monoclinic intermetallic Fe2CoPt6Ni3 in C2/m / rev-vdW-DF2 (remark: doubtful: it includes the strain energy of another functional's geometry) / energy of mixing ΔE_mix (reference states: FePt2Ni and CoPt2Ni, both in space group P4/mmm): 5.042 meV atom⁻¹